DFT results

The (010) surface of TlCNS (Pbcm) (6.7 Å film) was studied in TM (remark: doubtful: it includes the strain energy of another functional's geometry), where its specific surface energy equals 0.2 J/m2.